Computed values

nitrogen incorporated in place of oxygen in an amorphous oxide of In, Ga and Zn in the atomic ratio 1:3:2, at an O site originally bonded to Ga at 1.79 Å, Zn at 1.94 Å, Zn at 2.10 Å, In at 2.41 Å, Fermi level at the conduction band minimum, against ½N2 and ½O2 by HISS (remark: a learned potential made the glass; not checked against measurements, and a related check on crystals missed; one site in one model) -> formation energy (charge -1) 3.75 eV
O2 interstitial in amorphous Ga-Zn oxide with a cation ratio of Ga:Zn = 1:2, at a site beside a void where it rests at charge 0 as a triplet O2 molecule, with O bonded to no metal, and O bonded to no metal, Fermi level at the conduction band minimum, against O2 gas by r2SCAN (remark: a learned potential made the glass; not checked against measurements, and a related check on crystals missed; without dispersion; one site in one model; includes a lasting rearrangement of the glass) -> formation energy (charge -2) -0.95 eV
N on O's site in amorphous In-Ga oxide (In:Ga = 1:2), at an O site originally bonded to Ga at 1.94 Å, Ga at 1.97 Å, In at 2.19 Å, Fermi level at the conduction band minimum, against ½N2 and ½O2 by DD-PBE0 (remark: a learned potential made the glass; not checked against measurements, and a related check on crystals missed; one site in one model) -> formation energy (charge +1) 6.40 eV, formation energy (charge -1) 3.57 eV
Me-amd adsorbed on Ru(0001) precovered with 9.8 O per nm², 1.02 nm² cell, Me-amd: N,N'-dimethylacetamidinate by rev-vdW-DF2 (remark: this method missed its lab check on clean surfaces) -> formation energy (against CH4(g), NH3(g) and H2(g)) 2.95 eV, change in adsorption energy from the clean surface (positive if weaker) 0.42 eV
SiH2Cl adsorbed on the Si-terminated (10-11) surface of hexagonal MoSi2 by optB88-vdW//rev-vdW-DF2 (remark: the same calculation in rev-vdW-DF2 missed its lab check; a pose with a barely broken bond is lower; some starts fell apart, so it may be short-lived) -> formation energy (against SiH4(g), HCl(g) and H2(g)) -1.43 eV
Ta(NH2)(HF) adsorbate on an ε-TaN(10-11) slab with N termination by r2SCAN+rVV10//rev-vdW-DF2 (remark: the same calculation in rev-vdW-DF2 missed its lab check; some starts fell apart, so it may be short-lived) -> formation energy (against Ta(s), HF(g), NH3(g) and H2(g)) -1.37 eV
Cu(111) with adsorbed CH3C(N)NCHO by r2SCAN+rVV10//rev-vdW-DF2 (remark: the same calculation in rev-vdW-DF2 missed its lab check) -> formation energy (against CH4(g), NH3(g), H2O(g) and H2(g)) 4.75 eV
N occupying the oxygen site in a-InGaZnO4 cooled from the melt at 3 K/ps, at an O site originally bonded to In at 2.06 Å, In at 2.09 Å, In at 2.10 Å, Fermi level at the conduction band minimum, against ½N2 and ½O2 by HSE06 (relaxed in HSE06) (remark: a learned potential made the glass; not checked against measurements, and a related check on crystals missed; one site in one model) -> formation energy (charge +1) 5.89 eV, formation energy (charge 0) 4.66 eV, formation energy (charge -1) 4.21 eV
NH2NH on O/Mo(110) at an O precoverage of 8.0 atoms/nm², 1.12 nm² cell by optB88-vdW//rev-vdW-DF2 (remark: the same calculation in rev-vdW-DF2 missed its lab check on clean surfaces) -> formation energy (against NH3(g) and H2(g)) -0.14 eV, change in adsorption energy from the clean surface (positive if weaker) 0.26 eV
CH3CH2CHC adsorbate on the Co/Si-terminated CoSi(100) facet by rev-vdW-DF2 (remark: this method missed its lab check) -> formation energy (against CH4(g) and H2(g)) 3.37 eV
Co(CH2CHCH)(CO)3 adsorbed on Al/Co-terminated CoAl(110) by optB88-vdW//rev-vdW-DF2 (remark: the same calculation in rev-vdW-DF2 missed its lab check; the program warned about an electronic state; some starts fell apart, so it may be short-lived) -> formation energy (against Co(s), CH4(g), H2O(g) and H2(g)) 5.91 eV
O adatom on Rh(111) precovered with 11.9 O atoms per nm², 1.01 nm² cell by optB88-vdW//rev-vdW-DF2 (remark: the same calculation in rev-vdW-DF2 missed its lab check on clean surfaces) -> formation energy (against H2O(g) and H2(g)) 1.49 eV, change in adsorption energy from the clean surface (positive if weaker) 1.33 eV